First-principles data

Os in P63/mmc, La on Os's site at the I2 stacking fault on (0001) by r2SCAN meta-GGA → Bader charge of La (on the site nearest the fault plane) 1.12 e, distance from La to its nearest atom (on the site nearest the fault plane) 2.835 Å, Bader charge of La (far from the fault) 1.02 e, distance from La to its nearest atom (far from the fault) 2.782 Å, relaxation volume (far from the fault) 11.8 Å³
TiRu in Pm-3m, No. 221, La diffusion via vacancies, starting from La_Ru + V_Ru, lowest-energy pair with La moved to the Ti site by r2SCAN meta-GGA (remark: a structure wasn't relaxed in its final electronic state) → Bader charge of La (at the transition state) 0.74 e, magnetic moment of La (at the transition state) 0.07 μB, relaxation volume (at the transition state) 17.8 Å³, shortest La-Ru distance (at the transition state) 2.53 Å, shortest La-Ti distance (at the transition state) 2.58 Å
La on Ta's site in amorphous Ir45Ta55, mean over sites by r2SCAN meta-GGA (remark: a learned potential made the glass) → Bader charge of La 0.91 e, Bader volume of La 18.5 Å³, magnetic moment of La 0 μB, distance from La to its nearest atom 2.72 Å
an extra La atom in amorphous Al3O3N, charge +3, mean over cells by r2SCAN meta-GGA (remark: a learned potential made the glass) → Bader charge of La (at the start of migration) 2.12 e, net spin moment (at the start of migration) 0.0 μB, distance from La to its nearest atom (at the start of migration) 2.29 Å, strain energy of the glass (at the start of migration) 5.73 eV
amorphous Na2Si2O5 with one added La atom, q = +3, mean over supercells by r2SCAN meta-GGA (remark: a learned potential made the glass; a saddle is unconfirmed) → Bader charge of La (at the transition state of migration) 2.20 e, net spin moment (at the transition state of migration) 0.0 μB, distance from La to its nearest atom (at the transition state of migration) 2.25 Å, strain energy of the glass (at the transition state of migration) 7.08 eV
amorphous In2O3 with one added La atom, q = +3, mean over supercells by r2SCAN meta-GGA (remark: a learned potential made the glass) → Bader charge of La (at the start of migration) 2.19 e, net spin moment (at the start of migration) 0.0 μB, distance from La to its nearest atom (at the start of migration) 2.30 Å, strain energy of the glass (at the start of migration) 5.58 eV
an extra La atom in amorphous Pd80Si20, relaxed from the largest voids, mean over sites by r2SCAN meta-GGA (remark: a learned potential made the glass) → Bader charge of La (at rest) 1.53 e, Bader volume of La (at rest) 18.5 Å³, magnetic moment of La (at rest) 0 μB, distance from La to its nearest atom (at rest) 2.74 Å
amorphous Ti47N33O20 with one added La atom, relaxation started from the biggest holes in the network, averaged over sites by r2SCAN meta-GGA (remark: a learned potential made the glass) → Bader charge of La (at the easiest hop's saddle) 1.81 e, Bader volume of La (at the easiest hop's saddle) 19.0 Å³, magnetic moment of La (at the easiest hop's saddle) 0 μB, distance from La to its nearest atom (at the easiest hop's saddle) 2.31 Å
AlSc in Pm-3m, No. 221, La diffusion via vacancies, starting from La_Al + V_Al, lowest-energy pair with La moved to the Sc site by r2SCAN meta-GGA → Bader charge of La (in the lowest state) 0.58 e, magnetic moment of La (in the lowest state) 0.04 μB, relaxation volume (in the lowest state) 21.6 Å³, shortest La-Sc distance (in the lowest state) 2.89 Å, shortest La-Al distance (in the lowest state) 2.99 Å